DFT results

With MS-PBEl, we obtain for the neutral Ta vacancy in C14 V2Ta (supercell of 36 atoms, under tantalum-rich conditions) (remark: doubtful: it includes the strain energy of another functional's geometry) a defect formation energy of 6.29 eV.

With DFT-PBEsol, we obtain for a neutral Si-on-V antisite in V2CSi (space group P63/mmc) (32-atom cell, from the pure elements) a defect formation energy of 3.30 eV.